Simulation summary

C12H12S4 (C2/m), at 4.5 GPa | rVV10 | reciprocal of the direction-averaged inverse hole effective mass: 2.725 m_e
Ge2SSe (Pmn21), +0.8% biaxial strain in the (010) plane | MS2 (remark: doubtful) | reciprocal of the direction-averaged inverse hole effective mass: 0.391 m_e
BaSrZr2O6 (I-42m) | r²SCAN (remark: doubtful) | reciprocal of the direction-averaged inverse hole effective mass: 2.441 m_e
CF5NS2 (P-1) | LDA (remark: doubtful) | reciprocal of the direction-averaged inverse hole effective mass: 6.934 m_e
Ca2SiO4 (P21/m) | r²SCAN (remark: doubtful) | reciprocal of the direction-averaged inverse hole effective mass: 2.792 m_e
SnCl2F (I4/mmm), at 2 GPa | PBEsol+D3(BJ) | reciprocal of the direction-averaged inverse hole effective mass: 0.433 m_e
Pb3HfMn2O9 (P-3m1) | PBEsol | reciprocal of the direction-averaged inverse hole effective mass: 0.952 m_e | maximum local spin moment: 2.531 μ_B
MgZnO2 (C2/m), +1.5% biaxial strain in the (001) plane | r²SCAN | reciprocal of the direction-averaged inverse hole effective mass: 1.058 m_e | E_strained − E_unstrained: 4.598 meV atom⁻¹ | mean in-plane normal stress in the tension-positive convention: 5.203 GPa
CF4 (Cmc21) | PBEsol+D3 (remark: doubtful) | reciprocal of the direction-averaged inverse hole effective mass: 7.001 m_e
LiCd2AlSe4 (I-4) | PBEsol | reciprocal of the direction-averaged inverse hole effective mass: 0.422 m_e | G_VRH: 16.51 GPa | E_Hill: 44.14 GPa | elastic stiffness c11: 58.85 GPa | elastic stiffness c12: 39.67 GPa
CO2-III (Cmce), at 2 GPa | LDA | reciprocal of the direction-averaged inverse hole effective mass: 2.071 m_e
Al2TeO6 (P-31m) | PBEsol | reciprocal of the direction-averaged inverse hole effective mass: 0.827 m_e | G_VRH: 162.7 GPa | E_Hill: 396.5 GPa | elastic stiffness c11: 428.1 GPa | elastic stiffness c12: 123.3 GPa
AuS2Cl (C2221), -1% uniaxial strain along [100] | r²SCAN+D3(BJ) | reciprocal of the direction-averaged inverse hole effective mass: 0.746 m_e | median photon energy of the optical transitions: 2.483 eV | E_strained − E_unstrained: 0.926 meV atom⁻¹ | uniaxial stress (tension positive): -1.165 GPa
W4S3Se5 (Pm) | MS2 | reciprocal of the direction-averaged inverse hole effective mass: 0.789 m_e
PdTe2Br6 (P-1), at 6 GPa | LDA (remark: doubtful: the gap is so narrow that the bands may be inverted) | reciprocal of the direction-averaged inverse hole effective mass: 0.550 m_e
CaNaAuGeS4 (C2), -1.5% biaxial strain in the (010) plane | mBEEF | reciprocal of the direction-averaged inverse hole effective mass: 0.985 m_e